At the r2SCAN+rVV10 level, Sr2Zn2Bi3 (Cmcm) shows an unscreened plasma energy of the conduction electrons of 3.75 eV, a minimum unscreened plasma energy over polarizations of 1.05 eV, a lowest volume plasmon energy Ep of 11.49 eV, a solar absorptivity of the opaque material of 48 %, a visible light transmittance of a 10 nm film of 23 % and an energy width ΔE of the hyperbolic window of 0.34 eV.
At the r²SCAN level, Ga2Rh (Pnma, #62) shows an unscreened plasma energy of the conduction electrons of 4.64 eV, a minimum unscreened plasma energy over polarizations of 3.06 eV, a lowest volume plasmon energy Ep of 16.62 eV, a solar absorptivity of the opaque material of 49 %, a visible light transmittance of a 10 nm film of 23 % and an energy width ΔE of the hyperbolic window of 0.31 eV.
At the r²SCAN level, Au4Ba3Zn7 (C2/m, #12) shows an unscreened plasma energy of the conduction electrons of 3.60 eV, a minimum unscreened plasma energy over polarizations of 2.78 eV, a lowest volume plasmon energy Ep of 9.55 eV, a −ε′/ε″ (633 nm) of 0.52, a solar absorptivity of the opaque material of 35 % and a visible light transmittance of a 10 nm film of 29 %.
According to r²SCAN, TiWZn (P4/nmm, #129) has an unscreened plasma energy of the conduction electrons of 2.54 eV, a minimum unscreened plasma energy over polarizations of 1.46 eV, a lowest volume plasmon energy Ep of 14.97 eV, a solar absorptivity of the opaque material of 40 %, a visible light transmittance of a 10 nm film of 14 % and an energy width ΔE of the hyperbolic window of 0.00 eV.
At the r²SCAN level, NdNi9Si2 (I4_1/amd, #141) shows an unscreened plasma energy of the conduction electrons of 2.86 eV, a minimum unscreened plasma energy over polarizations of 2.27 eV, a lowest volume plasmon energy Ep of 15.95 eV, a −ε′/ε″ (633 nm) of 0.47, a solar absorptivity of the opaque material of 33 % and a visible light transmittance of a 10 nm film of 21 %.
At the r²SCAN level, Ca3Cu2Ga3 (Cmcm, #63) shows an unscreened plasma energy of the conduction electrons of 3.40 eV, a minimum unscreened plasma energy over polarizations of 2.58 eV, a lowest volume plasmon energy Ep of 12.52 eV, a −ε′/ε″ (633 nm) of 0.40, a solar absorptivity of the opaque material of 36 % and a visible light transmittance of a 10 nm film of 29 %.
At the r²SCAN level, DyNiSn (Pnma) shows an unscreened plasma energy of the conduction electrons of 3.51 eV, a minimum unscreened plasma energy over polarizations of 3.11 eV, a lowest volume plasmon energy Ep of 14.67 eV, a solar absorptivity of the opaque material of 50 %, a visible light transmittance of a 10 nm film of 33 % and an energy width ΔE of the hyperbolic window of 0.00 eV.
According to r²SCAN, L12 GaPu3 has an unscreened plasma energy of the conduction electrons of 3.02 eV, a lowest volume plasmon energy Ep of 11.92 eV, a −ε′/ε″ (633 nm) of 0.13, a solar absorptivity of the opaque material of 39 %, a visible light transmittance of a 10 nm film of 16 % and a mean imaginary part of the interband dielectric function from 800 to 2500 nm of 41.
According to r²SCAN, BiPd2Zr2 (P4/mbm, #127) has an unscreened plasma energy of the conduction electrons of 3.35 eV, a minimum unscreened plasma energy over polarizations of 2.52 eV, a lowest volume plasmon energy Ep of 14.61 eV, a solar absorptivity of the opaque material of 40 %, a visible light transmittance of a 10 nm film of 16 % and an energy width ΔE of the hyperbolic window of 0.00 eV.
According to r²SCAN, Cu3Ni2Y2 (C2/m, #12) has an unscreened plasma energy of the conduction electrons of 4.03 eV, a minimum unscreened plasma energy over polarizations of 2.73 eV, a lowest volume plasmon energy Ep of 12.40 eV, a −ε′/ε″ (633 nm) of 0.28, a solar absorptivity of the opaque material of 37 % and a visible light transmittance of a 10 nm film of 25 %.
At the r²SCAN level, Ta2AuZn (P4mm) shows an unscreened plasma energy of the conduction electrons of 5.67 eV, a minimum unscreened plasma energy over polarizations of 5.01 eV, a lowest volume plasmon energy Ep of 17.17 eV, a −ε′/ε″ (633 nm) of 0.21, a solar absorptivity of the opaque material of 37 % and a visible light transmittance of a 10 nm film of 22 %.
At the r²SCAN level, ordered Ta0.5Nb1.5GaB (P3m1, #156) shows an unscreened plasma energy of the conduction electrons of 3.51 eV, a minimum unscreened plasma energy over polarizations of 3.44 eV, a lowest volume plasmon energy Ep of 19.94 eV, a solar absorptivity of the opaque material of 49 %, a visible light transmittance of a 10 nm film of 26 % and an energy width ΔE of the hyperbolic window of 0.00 eV.